Computed values

crystal & space group & system & method & remark & result \\
\hline
PdO$_2$ (palladium dioxide) & P4$_2$/mnm & under 4 GPa & PW91 & - & density of states within about 0.2 eV of the Fermi level 0.837 states/eV per atom \\
SbGaSe$_2$Te & Pm & under uniaxial strain of +4.5% in the [100] direction & PBE+D3(BJ) & - & density of states within about 0.2 eV of the Fermi level 0.288 states/eV per atom; energy relative to the unstrained cell 6.709 meV/atom; uniaxial stress, positive in tension 1.821 GPa \\
TaN (tantalum nitride) & P6$_3$/mmc & constrained to the MoN lattice & DFT-PBE & - & density of states within about 0.2 eV of the Fermi level 0.267 states/eV per atom \\
BaCuO$_2$ (barium cuprate) & Pmma & - & r2SCAN+rVV10 & - & density of states within about 0.2 eV of the Fermi level 0.300 states/eV per atom; spin polarisation near the Fermi level 24.08 %; largest spin moment on one atom 0.527 μB \\
PtAl$_2$ (platinum dialuminide) & I4/mmm & (001) plane strained biaxially by -2% & DFT-r2SCAN & - & density of states within about 0.2 eV of the Fermi level 0.213 states/eV per atom; mean Fermi velocity 9.833 10⁵ m/s; energy relative to the unstrained cell 11.85 meV/atom; mean in-plane stress, positive in tension -6.562 GPa \\
VTaS$_5$ & Pm & constrained to the TaNbS$_5$ lattice & DFT-PBEsol & - & density of states within about 0.2 eV of the Fermi level 0.654 states/eV per atom; spin polarisation near the Fermi level 22.50 %; largest spin moment on one atom 0.755 μB \\
W$_3$Ta$_2$C$_2$N$_3$ & P3m1 & (0001) plane strained biaxially by +0.5% & DFT-PBE & - & density of states within about 0.2 eV of the Fermi level 0.172 states/eV per atom; energy relative to the unstrained cell 1.310 meV/atom; mean in-plane stress, positive in tension 3.990 GPa \\
Zn$_3$Sn$_2$SSe$_4$ & Cm & - & DFT (LDA) & - & density of states within about 0.2 eV of the Fermi level 0.162 states/eV per atom \\
alpha-titanium & P6$_3$/mmc & (10-10)-plane biaxial strain: -2.4%, cell clamped out of plane & rev-vdW-DF2 & - & density of states within about 0.2 eV of the Fermi level 1.014 states/eV per atom; mean Fermi velocity 2.681 10⁵ m/s \\
L10 GaMn & P4/mmm & (001) plane strained biaxially by +1% & DFT-PBE & - & density of states within about 0.2 eV of the Fermi level 0.484 states/eV per atom; mean Fermi velocity 5.052 10⁵ m/s; spin polarisation near the Fermi level -29.26 %; largest spin moment on one atom 2.533 μB; energy relative to the unstrained cell 1.742 meV/atom; mean in-plane stress, positive in tension 2.196 GPa \\
Sr2TiNbO6 & I4/m & -1% uniaxial strain along [100] & DFT-PBEsol & - & density of states within about 0.2 eV of the Fermi level 0.211 states/eV per atom; energy relative to the unstrained cell 1.065 meV/atom; uniaxial stress, positive in tension -2.434 GPa \\
rhombohedral Sb & R-3m & - & SCAN & doubtful: the k-mesh, or the interpolation on it, may be too coarse & density of states within about 0.2 eV of the Fermi level 0.080 states/eV per atom \\
WLiKCl$_6$ & F-43m & - & DFT-PBEsol & - & density of states within about 0.2 eV of the Fermi level 0.970 states/eV per atom \\
WSnS$_4$ & P2/m & - & r2SCAN+rVV10 & doubtful & density of states within about 0.2 eV of the Fermi level 0.243 states/eV per atom \\
NiFeMn$_2$ & P4/mmm & (100)-plane biaxial strain: +1.5%, cell clamped out of plane & WC & doubtful & density of states within about 0.2 eV of the Fermi level 1.450 states/eV per atom; mean Fermi velocity 2.538 10⁵ m/s \\
RhMn$_3$N & Pm-3m & under 6 GPa & PBE+rVV10L & - & density of states within about 0.2 eV of the Fermi level 1.326 states/eV per atom \\